1. ZnGeN2 in P3m1: PBEsol total energy with respect to the Pna21-ordered phase 193.8 meV per atom
2. zinc tin nitride in Pmc21, #26: SevenNet-l3i5 (machine-learned potential) total energy with respect to the Pna21-ordered phase 1.457 meV per atom